Simulation summary

crystal & symmetry & case & method & remark & result \\
\hline
cubic La$_3$Au$_3$Sb$_4$ (lanthanum gold antimonide) & I$\bar{4}$3d, #220 & - & LMBJ & - & hole effective mass (harmonic mean over directions) 0.643 mₑ \\
orthorhombic CsErCdTe$_3$ (cesium erbium cadmium telluride) & Cmcm, #63 & - & BEEF-vdW & - & magnetic moment per atom 0.46 μB per atom \\
Pb4SnSe2Te3 & Imm2 & - & PET-OMat-S (machine-learned potential) & - & E$_f$ -0.44 eV per atom \\
cubic Cs$_2$LiFeCl$_6$ (cesium lithium iron chloride) & Fm$\bar{3}$m, #225 & - & WC & not the ground state & magnetic moment per atom 0.50 μB per atom \\
rhombohedral CuVF$_6$ (copper vanadium fluoride) & R$\bar{3}$, #148 & - & CHGNet 0.3.0 (machine-learned potential) & - & V/N 13.4 Å³/atom \\
tetragonal In$_2$TeS & P4/mmm, #123 & - & r2SCAN & - & density of states within about 0.2 eV of the Fermi energy 0.352 states/eV per atom; average band velocity magnitude at E$_F$ 9.229 10⁵ m/s \\
rhombohedral Na$_2$PdBr$_6$ (sodium palladium bromide) & R$\bar{3}$, #148 & - & rev-vdW-DF2 & - & G$_{VRH}$ 8.15 GPa; polycrystalline Young's modulus (Hill) 21.05 GPa; single-crystal elastic constant C11 32.73 GPa; single-crystal elastic constant C12 12.97 GPa; single-crystal elastic constant C13 11.30 GPa \\
Ba2Ag6In & P-3m1 & - & HISS & - & V/N 25.7 Å³/atom \\
orthorhombic C$_6$H$_2$Br$_2$N$_2$O & P2$_1$2$_1$2$_1$, #19 & at 4 GPa & HSE06+D3 & - & theoretical VBM–CBM gap 2.62 eV \\
trigonal Cd$_2$Mg$_6$S$_5$Te$_3$ & P3m1, #156 & +0.5% biaxial strain in the (0001) plane & TASK & - & hole effective mass (harmonic mean over directions) 0.422 mₑ \\
tetragonal MnGe$_2$ (manganese germanide) & P4/mmm, #123 & spins alternating (001) planes & PBEsol & - & magnetic moment per atom 0.00 μB per atom \\
tetragonal BaSrTe$_2$ (barium strontium telluride) & P4/mmm, #123 & - & vdW-DF-C09 & - & single-crystal elastic constant C33 97.81 GPa; single-crystal elastic constant C44 16.14 GPa; ν$_H$ 0.255; longitudinal wave velocity of the polycrystalline aggregate 3.728 km s⁻¹; aggregate shear-wave velocity V$_S$ 2.138 km s⁻¹; Debye temperature from elastic wave velocities 208.1 K \\
LaNiCd & P-62m & - & MACE-MPA-0 (machine-learned potential) & - & lowest zone-centre optic mode frequency (negative when imaginary) 62.64 cm^-1 \\
monoclinic W-Ir-Co compound WIr$_3$Co$_2$ & C2/m, #12 & - & PBEsol & doubtful & magnetic moment per atom 0.36 μB per atom \\
cubic Rh-Ga compound Rh$_3$Ga & Fm$\bar{3}$m, #225 & - & r2SCAN & - & magnetic moment per atom 0.54 μB per atom \\
RbFeCl3 & Pm-3m & - & MS1 & - & E$_f$ -1.29 eV per atom \\